{"compound": "amorphous In-Ga-Zn oxide (In:Ga:Zn = 5:1:3)", "system": "O atom (bonded to 2 In and 2 Zn at 1.97 to 2.18 Å), defect-free, quenched sample 2", "method": "r2SCAN", "remark": "such values missed their lab check; a learned potential made the glass", "¹⁷O C_Q [MHz]": 2.47, "EFG asymmetry parameter η": 0.78}
{"compound": "Ba2ZrO4 member of the Ruddlesden-Popper homologous series", "system": "(001) film at -2% biaxial strain, space group Cmce", "method": "LDA", "remark": "not checked against measurements", "calculated energy band gap [eV]": 3.20}
{"compound": "bixbyite In2O3", "space_group": "Ia-3", "system": "Mg on In's site, charge 0, spin 1/2, on the In site with 6 O at a mean 2.19 Å, about C2 symmetry, nucleus: O with 1 Mg at 2.09 Å and 3 In at 2.22 to 2.49 Å, with the most spin, mean of 2 alike", "method": "r2SCAN on HSE06 geometries", "remark": "a lower, rearranged state exists; in a test radical the isotropic part was over 25% off the all-electron value", "a_iso(¹⁷O) [MHz]": -73.9, "¹⁷O anisotropic hfi parameter (A∥ − a)/2 [MHz]": -69.1}
{"compound": "Mo(110)-(2×1) with 0.5 ML of O in threefold hollow sites", "system": "Cl atom (bonded to Al, and to 2 Mo of the surface) of intact adsorbed AlMe2Cl, coverage = 0.89/nm2", "method": "r2SCAN ΔSCF on r2SCAN+rVV10 geometries", "remark": "not checked against measurements; at best metastable, as a reacted form is lower", "core-level Cl 2p3/2 binding-energy shift (relative to Cl bonded to Al in gaseous AlMe2Cl, after adding the adsorbate-free surface's work function) [eV]": -1.08, "initial-state part of the Cl 2p3/2 shift (relative to Cl bonded to Al in gaseous AlMe2Cl, after adding the adsorbate-free surface's work function) [eV]": 1.86, "final-state (screening) part of the Cl 2p3/2 shift (relative to Cl bonded to Al in gaseous AlMe2Cl, after adding the adsorbate-free surface's work function) [eV]": -2.94}
{"compound": "amorphous mixed oxide of indium, gallium and zinc in the atomic proportions 1:1:2", "system": "Zn atom (bonded to 4 O; 3.61 Å from the defect) at interstitial H (charge -1; as a hydroxyl; nearest metals Zn at 2.4 Å, Zn at 2.4 Å, Zn at 2.5 Å, Ga at 2.8 Å and In at 3.0 Å)", "method": "LAK on r2SCAN geometries", "remark": "such values missed their lab check; a learned potential made the glass; it may ionize in a larger cell; metals trap two of the electrons, and in HSE06 such forms are almost never as stable as charge +1", "zinc-67 quadrupolar coupling C_Q [MHz]": 13.5}
{"compound": "a-InGaZnO4", "system": "O atom (bonded to 2 In and 1 Ga; 2.76 Å from the defect) at interstitial H (charge -1; as H on metal; nearest metals Zn at 1.7 Å, Ga at 1.9 Å, In at 3.0 Å, In at 3.3 Å and Zn at 3.4 Å)", "method": "LAK on r2SCAN geometries", "remark": "such values missed their lab check; a learned potential made the glass; usually not the lowest form at this charge", "¹⁷O C_Q [MHz]": 4.78}
{"compound": "baddeleyite-type HfO2", "system": "hydrogen interstitial next to interstitial oxygen (H_i–O_i), charge 0, spin 1/2, about C1 symmetry, nucleus: Hf with 7 O at 2.04 to 2.24 Å, 4.32 Å from the atom with the most spin", "method": "DD-PBE0 on HSE06 geometries", "remark": "this charge is never the stable one; the isotropic part lacks core polarization", "¹⁷⁷Hf Fermi contact hyperfine interaction [MHz]": 6.88, "¹⁷⁷Hf anisotropic hyperfine parameter b (A∥ = a + 2b) [MHz]": 1.14}
{"compound": "tetragonal Ru2Al3", "space_group": "I4/mmm", "system": "cobalt on the aluminum site (CoAl), crystallographic Al site with multiplicity 4 and Wyckoff letter e", "method": "r2SCAN + defect scattering theory", "remark": "not checked against measurements; the functionals differ widely", "orientationally averaged specific residual resistivity (dilute limit) [μΩ cm per at.%]": 25.8, "specific residual resistivity along the a axis (dilute limit) [μΩ cm per at.%]": 9.69, "specific residual resistivity along the c axis (dilute limit) [μΩ cm per at.%]": 58.1}
{"compound": "gas-phase dissociative ionization e⁻ + SnMe2(NMe2) → SnMe(NMe2) + CH3⁺ + 2 e⁻", "method": "PBE0-D3(BJ)//ωB97X-D3(BJ)", "remark": "not checked against measurements", "thermodynamic energy threshold E_thr at 0 K [eV]": 11.24}
{"compound": "amorphous mixed oxide of indium, gallium and zinc in the atomic proportions 3:1:2", "system": "In atom (with a share of the trapped electrons; neighbours O at 2.14, 2.18 and 2.28 Å; nearest metal Zn at 2.88 Å; 1.65 Å from the defect) at an O vacancy (charge 0; the missing O was bonded to 1 In and 3 Zn; nearest metals In at 1.7 Å, Zn at 2.0 Å, Zn at 2.3 Å, Zn at 2.5 Å and Zn at 3.4 Å)", "method": "LAK ΔSCF on r2SCAN geometries", "remark": "not checked against measurements; a learned potential made the glass; it may ionize in a larger cell", "In 3d core-level binding energy shift relative to the In average in the defect-free film [eV]": -0.55}
{"compound": "the reaction IrCp(CO)2(g) + 2 H2O(g) → Ir(s) + 3/4 CpH(g) + 3/4 CO2(g) + 5/2 CO(g) + 9/4 H2(g)", "method": "r2SCAN+rVV10//rev-vdW-DF2", "remark": "this method missed its lab check, putting depositions too far uphill", "ZPE-uncorrected reaction energy (electronic energies only) [eV]": 2.87, "Gibbs free energy of reaction at 200 °C and 1 bar partial pressure of each gas [eV]": 0.31, "Gibbs free energy of reaction at 300 °C and 1 bar partial pressure of each gas [eV]": -0.11, "Gibbs free energy of reaction at 400 °C and 1 bar partial pressure of each gas [eV]": -0.53}
{"compound": "RuAl(110) (clean surface)", "system": "N atom (bonded to 2 C and Si) of intact adsorbed SiH(NMe2)3, coverage = 1.00/nm2", "method": "r2SCAN ΔSCF on r2SCAN+rVV10 geometries", "remark": "its lab check passed, but had no case like this; at best metastable, as a reacted form is lower; the hole is probably overscreened in this small cell; a charge-transfer final state, so the main line may lie higher", "N 1s BE (vs. E_F, one-point calibration to experiment) [eV]": 399.67}
{"compound": "OH(ad) → H(ad) + O(ad) on IrSi(011) (Si termination, b < a < c)", "method": "harmonic transition-state theory on rev-vdW-DF2", "remark": "this method missed its lab check on barriers", "200 °C forward rate constant, log10(k/s⁻¹)": -1.1, "300 °C forward rate constant, log10(k/s⁻¹)": 1.3, "400 °C forward rate constant, log10(k/s⁻¹)": 3.0, "log10(k_rev/s⁻¹) at 300 °C, per site at unit coverages": 10.2}
{"compound": "reaction Rh(CH3CH(CH2)CH3)(PF3)2* → Rh(CH3C(CH2)CH3)(PF3)2* + H* on Al/Rh-terminated RhAl(110)", "method": "harmonic transition-state theory on r2SCAN+rVV10//rev-vdW-DF2", "remark": "the same calculation in rev-vdW-DF2 missed its lab check on barriers; further bonds break past the saddle", "200 °C forward rate constant, log10(k/s⁻¹)": 8.9, "300 °C forward rate constant, log10(k/s⁻¹)": 9.7, "400 °C forward rate constant, log10(k/s⁻¹)": 10.4}
{"compound": "dissociative attachment process e + TaClBr → Cl⁻ + TaBr in the gas phase", "method": "CCSD(T)//ωB97X-D3(BJ)", "remark": "not checked against measurements; includes a large, rough spin-orbit shift; a ground state's spin is unsure", "thermodynamic energy threshold E_thr at 0 K [eV]": 1.53}
{"compound": "a shorted capacitor of polar (Pca21) Hf0.5Zr0.5O2 (001) between W(110) electrodes", "system": "8 cation planes thick, ordered alloy, bcc W strained to fit the film, abrupt single-domain model, polarization counted from cubic fluorite, with 1/6 O added for each outermost cation at its top interface, polarized toward the top interface", "method": "LDA on r2SCAN+rVV10 geometries", "remark": "not checked against measurements", "out-of-plane electric field E_film (negative if opposed to the polarization P) [MV/cm]": 1.3}